{"compound": "molybdenite (MoS2)", "space_group": "P6_3/mmc", "system": "O_S center, 2H polytype, at the measured lattice, charge 0, atom: S with 3 Mo at 2.39 to 2.40 Å, 4.1 Å from the defect", "method": "HSE06 ΔSCF on r2SCAN geometries", "remark": "such values missed their lab check, which had only other elements", "S 2p core-level binding energy shift from the defect-free crystal [eV]": 0.07}
{"compound": "α-quartz SiO2", "space_group": "P3221", "system": "N on O's site next to S on O's site, charge -1, atom: S with 2 Si at 2.05 to 2.14 Å, part of the defect", "method": "PBEsol ΔSCF on r2SCAN geometries", "remark": "such values missed their lab check, which had only other elements", "ΔEB(S 2p) relative to S_O (q = 0) [eV]": -1.32}
{"compound": "Si", "system": "S_Si–B_Si, charge +1, atom: S with 3 Si at 2.33 Å and 1 B at 3.00 Å, part of the defect", "method": "HSE06 ΔSCF on r2SCAN geometries", "remark": "such values missed their lab check, which had only other elements; one k-point can split like atoms by about 0.3 eV; less sure, as charge may have moved towards the hole", "ΔEB(S 2p) relative to S_Si (q = 0) [eV]": 0.67}
{"compound": "m-HfO2", "system": "S_O–N_O, charge +1, on the O site with 3 Hf at 2.04 to 2.14 Å, atom: S with 1 N at 1.72 Å and 5 Hf at 2.42 to 3.27 Å, part of the defect", "method": "PBEsol ΔSCF on r2SCAN geometries", "remark": "such values missed their lab check, which had only other elements", "ΔEB(S 2p) relative to S_O (q = 0) [eV]": 2.04}
{"compound": "tungstenite (WS2)", "space_group": "P6_3/mmc", "system": "H_i–H_i, 2H polytype, at the measured lattice, charge 0, atom: S with 3 W at 2.38 to 2.40 Å, 2.1 Å from the defect", "method": "PBEsol ΔSCF on r2SCAN geometries", "remark": "such values missed their lab check, which had only other elements", "S 2p core-level binding energy shift from the defect-free crystal [eV]": 0.06}
{"compound": "amorphous SiO2 on monolayer MoS2", "system": "S atom (bonded to 3 Mo at 2.39 Å; 2.8 Å from the defect's centre; 1.5 Å into the monolayer MoS2 from the interface) at an O dangling bond (backed by one Si) (charge -1; 0.7 Å into the amorphous SiO2 from the interface) in a stack", "method": "HSE06 ΔSCF on HSE06+D3(BJ) geometries", "remark": "atoms' shifts narrowly missed their lab check; one small model of the interface", "S 2p CLS vs. the same atom with the defect absent [eV]": -0.62}
{"compound": "β-Ga2O3", "system": "Vac_O–S_O, charge 0, on the O site with 3 Ga at 1.84 to 1.94 Å, atom: S with 3 Ga at 2.23 to 2.27 Å and 4 O at 2.84 to 2.87 Å, part of the defect", "method": "PBEsol ΔSCF on r2SCAN geometries", "remark": "such values missed their lab check, which had only other elements", "ΔEB(S 2p) relative to S_O (q = 0) [eV]": -0.31}